Computed values

formula	space group	functional	remark	result
HgSnS	Cmcm	r²SCAN+rVV10	-	DOS within ~0.2 eV of EF 0.082 states/eV per atom
HfCoGa2	Cmcm, no. 63	HSE	-	calculated VBM–CBM gap 0.00 eV
TiV2TaC4	P2/m, no. 10	PET-OMat-S (machine-learned potential)	-	average volume per atom 9.9 Å^3/atom
Ga4NP2As	Cm	SOGGA	-	average volume per atom 18.0 Å^3/atom
CaIrIn	Pnma, no. 62	MACE-MPA-0 (machine-learned potential)	-	average volume per atom 22.4 Å^3/atom
BaZrSe3	I4/mcm	GGA-PBEsol	-	average volume per atom 27.4 Å^3/atom
InSnTe	R-3m, no. 166	revPBE0	doubtful	calculated VBM–CBM gap 0.68 eV
In6Al2O	Fm-3m	GGA-PBEsol	-	DOS within ~0.2 eV of EF 0.470 states/eV per atom